Formula & Space group & Case & Method & Remark & Result \\
\hline
Zr$_{2}$MnIr$_{2}$CuAl$_{2}$ & No. 115 & Ag substitutional on Ir (site 1 of 2), 1 in every 8 substituted & r²SCAN & - & lattice constant a 4.412 Å; lattice constant c 6.304 Å; mean distance from the doped site to its 8 nearest neighbours 2.741 Å; change in volume per atom 0.837 % \\
TiCo(001) slab & No. 63 & slab thickness = 7.9 Å & vdW-DF3-opt1 & doubtful: it includes the strain energy of another functional's geometry & surface energy 2.53 J/m² \\
ZnHfN$_{2}$ & No. 122 & C substitutional on N, 1 in every 16 substituted & r²SCAN & - & net spin moment of the cell 1 μB; largest spin moment on one atom 0.467 μB \\
Ti$_{3}$C$_{2}$Si MAX phase & - & Li substitutional on Ti (6-fold site), 16.7% Li doping & AM05 & - & density of states within about 0.4 eV of the Fermi level 0.343 states/eV per atom \\
HfSnS$_{4}$ & No. 15 & freestanding sheet, number of layers: 1 & PET-OMAD-S+D3(BJ) (machine-learned potential) & - & cleavage energy 0.54 J/m² \\
BaNi$_{2}$P$_{2}$O$_{8}$ & No. 148 & Sn substitutional on P, 1 in every 8 substituted & HSE & not the ground state & calculated widest gap near the Fermi level 4.117 eV; calculated gap between filled and empty levels 0.370 eV; net spin moment of the cell 15 μB; largest spin moment on one atom 1.737 μB \\
ZrCo$_{2}$Zn & No. 225 & Ni substitutional on Co, 1 in every 16 substituted & r²SCAN & - & lattice constant a 5.987 Å; mean distance from the doped site to its 8 nearest neighbours 2.601 Å; change in volume per atom 0.200 % \\
RaF2 & Fm-3m & (110) surface, 6.7 Å film & r²SCAN & - & surface energy 0.46 J/m² \\
SrNiIn$_{4}$(110) slab & No. 63 & slab thickness = 8.6 Å & SOGGA & - & density of states within about 0.2 eV of the Fermi level 0.662 states/eV per atom \\
Ti$_{10}$Ge$_{7}$ & No. 162 & Ta substitutional on Ti (site 2 of 3), 1 in every 20 substituted & r²SCAN & - & substitution energy 0.46 eV \\
ordered Sr$_{0.8}$Ca$_{0.2}$O(110) slab & No. 87 & slab thickness = 11.3 Å & HSE & - & ionization potential 4.19 eV \\
RhCo$_{3}$Sb$_{12}$ & No. 148 & neutral Sb-on-Co antisite, 32-atom simulation cell & r²SCAN & - & mean outward shift of the defect site's first shell of neighbours 0.311 Å; largest shift of a host atom 0.351 Å \\
Pt$_{2}$Zn$_{4}$AlSi & - & (11$\bar{2}$0)-oriented slab, ≈10-Å-thick layer with the outermost Pt substituted by Rh, indices in the ordered crystal's lattice basis & HSE & - & work function 4.72 eV \\
ordered HgS$_{0.25}$Se$_{0.5}$Te$_{0.25}$ & No. 1 & neutral Hg vacancy defect (next to 1 S, 1 Se and 2 Te), 32-atom simulation cell, with respect to the elemental phases & vdW-DF2 & doubtful: it includes the strain energy of another functional's geometry & defect formation energy -0.19 eV \\
RhSi$_{3}$As$_{2}$ & No. 1 & Ni substitutional on Rh (site 1 of 2), 1 in every 6 substituted & r2SCAN+rVV10 & - & substitution energy 1.53 eV \\
ordered GaSe$_{0.75}$S$_{0.25}$ & No. 8 & freestanding sheet, 2L & r2SCAN+D4 & doubtful & electron affinity 3.77 eV \\
ordered Ta$_{0.25}$Nb$_{0.75}$Rh$_{3}$ & No. 229 & - & MACE-MPA-0 (machine-learned potential) & - & volume 14.9 Å³ per atom \\
NaAg$_{2}$BiBr$_{6}$ & No. 146 & Ca substitutional on Na, 1 in every 4 substituted & HSE & doubtful: the cell's symmetry or starting geometry may have kept it from a lower structure & calculated gap between filled and empty levels 0.000 eV \\
Pd$_{6}$Ag$_{2}$B(111) slab & No. 225 & slab thickness = 4.6 Å & GGA-PBEsol & doubtful & density of states within about 0.2 eV of the Fermi level 0.547 states/eV per atom \\
AuBi(110) slab & No. 225 & slab thickness = 6.2 Å & GGA-PBEsol & doubtful & density of states within about 0.2 eV of the Fermi level 0.403 states/eV per atom \\
Sc$_{2}$HfIn(110) slab & No. 123 & slab thickness = 6.9 Å & HSE & doubtful: it includes the strain energy of another functional's geometry & surface energy 1.32 J/m² \\
PtAu$_{3}$(11$\bar{2}$0) slab & No. 187 & slab thickness = 4.2 Å & r²SCAN & - & work function 5.12 eV \\
LaPtAuAl$_{2}$ & No. 129 & - & r²SCAN & - & density of states within about 0.2 eV of the Fermi level 0.587 states/eV per atom \\
Ba$_{2}$Ag$_{4}$Zn$_{3}$Ga & No. 21 & Li substitutional on Ag (site 1 of 3), 1 in every 12 substituted & r²SCAN & - & substitution energy 0.17 eV \\
K2O4OsRb & I-4m2, No. 119 & - & HSE & doubtful: it includes the strain energy of another functional's geometry & energy of formation -1.26 eV per atom \\
ordered YSb$_{2}$O$_{4}$Br$_{0.5}$Cl$_{0.5}$ & No. 139 & - & GGA-PBEsol & - & volume 15.5 Å³ per atom \\
LaNiCuGa & No. 160 & - & r²SCAN & - & lattice constant a 4.220 Å; lattice constant c 14.71 Å \\
HfMnIr$_{2}$Co$_{2}$Al$_{2}$ & No. 115 & neutral Hf vacancy defect, 32-atom simulation cell & PBEsol+DMFT & - & largest lasting moment of a d shell in the paramagnet 3.558 μB; largest instantaneous moment of a d shell 3.724 μB \\
CoAuSn$_{4}$(101) slab & No. 123 & slab thickness = 3.7 Å & HSE & - & calculated band gap 0.00 eV \\
TaNi$_{5}$ & No. 65 & Ti substitutional on Ta, 1 in every 6 substituted & HSE & doubtful: it includes the strain energy of another functional's geometry & substitution energy -0.35 eV \\
ordered InP$_{0.5}$As$_{0.375}$Sb$_{0.125}$ & No. 156 & neutral P vacancy defect (site 3 of 4), 48-atom simulation cell, with respect to the elemental phases & PET-OMat-S (machine-learned potential) & - & defect formation energy 2.05 eV \\
AuCu4In & F-43m & Sn substituting for In, 1 in 4 & GGA-PBEsol & - & density of states within about 0.4 eV of the Fermi level 0.348 states/eV per atom \\